r2SCAN+rVV10 run on SrGeSF [R-3m] finished: magnetic moment per atom = 0.0 μB per atom
DFT-r2SCAN run on MoTc2C2 [P63/mmc, hexagonal], (0001) facet finished: surface energy per unit area = 3.3 J m⁻²
OFR2 run on VCr [Fd-3m, cubic] finished: V/N = 12 A^3/atom
DFT-r2SCAN run on ErScZr2Ru4 [P4/mmm, tetragonal] (remark: 4f moments left out) finished: magnetic moment per atom = 0.0 μB per atom
DFT-r2SCAN run on Ca2PdV2O8 [P-1, triclinic] finished: heat of formation = -2.6 eV/atom
HSE06+D3 run on P2Te2S [R-3m, rhombohedral] finished: V/N = 21 A^3/atom
r2SCAN+rVV10 run on Pb3SnGe4Te8 [Cm, monoclinic] finished: heat of formation = -0.2 eV/atom
DFT-r2SCAN run on PbSb2O6-type CaSb2O6 [P-31m], (0001) surface finished: ionization energy = 5.7 eV